tetragonal AgCu5Zn4 [P4/mmm], (101)-oriented surface, 11.4 Å film by HSE12s -> work function 4.08 eV